initially bare Si(100), with buckled dimers (p(2×2)), after adding 8.5 F per nm², one impact of a neutral 25 eV Ar atom, incident along the normal, on a line that passes 0.78 Å from F 1.4 Å above the top and 0.24 Å from Si 0.1 Å below the top, slab at 0 K; r2SCAN molecular dynamics (remark: one trajectory, not a mean); greatest depth of the Ar (below the host's highest atom, negative above it): -0.89 Å; closest approach of the projectile to any F atom: 1.62 Å; closest approach of the projectile to any Si atom: 2.05 Å; greatest recoil energy of any of the slab's Si atoms: 5.82 eV; greatest recoil energy of any of the slab's F atoms: 12.70 eV
bare monoclinic HfO2(-111), one impact of a neutral 50 eV Ar atom, incident at 30° from the normal, on a line that passes 0.55 Å from Hf 1.2 Å below the top and 1.68 Å from O 0.6 Å below the top, slab at 0 K; r2SCAN molecular dynamics (remark: one trajectory, not a mean); greatest depth of the Ar (below the host's highest atom, negative above it): -0.03 Å; closest approach of the projectile to any Hf atom: 1.41 Å; closest approach of the projectile to any O atom: 1.86 Å; greatest recoil energy of any of the slab's O atoms: 2.23 eV; greatest recoil energy of any of the slab's Hf atoms: 19.18 eV